formula	space group	functional	net spin moment [μB per atom]
CaCo4O8	C2/m	r2SCAN+U	0.00
Ti2PdC	R3m	r2SCAN	0.10